PBE run on SiGe (space group Cmc21), neutral Ge-on-Si antisite, under +2.4% of biaxial strain in the (10-10) plane, 32-atom cell, Ge-rich (remark: doubtful: it includes the strain energy of another functional's geometry) finished: formation energy E_f = 0.05 eV